When F-43m ZnTe containing 5.6×10²⁰ cm⁻³ of Cu_Zn defects (3.12% of Zn sites) (ordered doping with neutral centers, lattice parameters constrained to undoped r2SCAN+rVV10 values, excluding spin-orbit coupling) is calculated with TASK on r2SCAN geometries (remark: not checked against measurements), the mean energy of the minority-spin Cu d level in the valence band (above the valence band edge) is -0.31 eV, the bottom of the minority-spin Cu d level in the valence band (above the valence band edge) is -0.63 eV, the top of the minority-spin Cu d level in the valence band (above the valence band edge) is -0.170 eV, the filling of the minority-spin Cu d level in the valence band is 97 % and the share on Cu of the minority-spin Cu d level in the valence band is 36 %.